According to DFT (r2SCAN), the (001) surface of Sm2Pd5Cu5 in Pmmm (another cut) has a specific surface energy of 1.61 J/m2. According to r²SCAN+rVV10, the (130) Y4PbS2 surface in Cmcm, no. 63 has a specific surface energy of 0.93 J/m2. According to optB86b-vdW, the (10-3) surface of HfTe3 in P21/m (remark: perhaps lowered by a distortion) has a specific surface energy of 0.34 J/m2. According to r²SCAN+rVV10, the (110) Mg3Zr3N surface in Fd-3m, no. 227 has a specific surface energy of 1.51 J/m2. At the DFT (r2SCAN) level, the (10-17) ScHf4N5 surface in R-3m, no. 166 shows a specific surface energy of 1.81 J/m2. According to r²SCAN+rVV10, the (021) surface of YScO3 in Pnma has a specific surface energy of 1.86 J/m2. According to DFT (r2SCAN), the (111) surface of Pt3Si4 in C2/m (remark: perhaps lowered by a distortion) has a specific surface energy of 1.11 J/m2. According to DFT (r2SCAN), the (100) Ir3Sn4 surface in Pnma, no. 62 has a specific surface energy of 0.90 J/m2. At the DFT (r2SCAN) level, the (010) Zr8C4N3 surface in C2/m, no. 12 shows a specific surface energy of 1.71 J/m2. According to DFT (r2SCAN), the (111) tin disulfide surface in Fd-3m, no. 227 has a specific surface energy of 0.39 J/m2. According to DFT (r2SCAN), the (10-12) V2InN surface in P6_3/mmc, no. 194 has a specific surface energy of 1.63 J/m2. According to r²SCAN+rVV10, the (110) B2 ScAu surface has a specific surface energy of 1.43 J/m2.